PBEsol on rescaled r2SCAN geometries gives a suspended (100)-oriented film, 5.01 nm in thickness, of Cu [#225] (28 monolayers) (remark: not checked against measurements) an excess energy over the bulk crystal (0 K) of 0.050 eV/atom and an excess energy per nominal surface area (0 K) of 1.77 J/m².
r2SCAN gives Be_W substitutional defect in amorphous WN (avg. over sites) (remark: not checked against measurements; a learned potential made the glass; only 1 site gave a value; sites were chosen for an easy hop of the host's atom) a barrier to hop into a neighbouring W vacancy of 0.34 eV.
ωB97X-D3(BJ) gives the reactant complex of the gas-phase oxidative addition Ru(chd)(CO)2 + HI → RuH(chd)I(CO)2 (singlet; chd: 1,3-cyclohexadiene) a I-H distance (bond that the reaction breaks) of 1.62 Å, a I-H Mayer bond order (bond that the reaction breaks) of 0.95, a Ru-I distance (bond that the reaction forms) of 2.69 Å, a Ru-I Mayer bond order (bond that the reaction forms) of 0.54, a Ru-H distance (bond that the reaction forms) of 3.50 Å and a Ru-H Mayer bond order (bond that the reaction forms) of 0.00.
a collision-limit estimate on CCSD(T)//PBE0-D3(BJ) with Lindemann falloff gives the gas-phase reaction Cu(P(CH3)3)Cp → Cu(P(CH3)3) + Cp (remark: not checked against measurements) a log10 of an upper bound on the rate constant in s⁻¹ (300 °C, in 100 Pa of N2) of -16.0.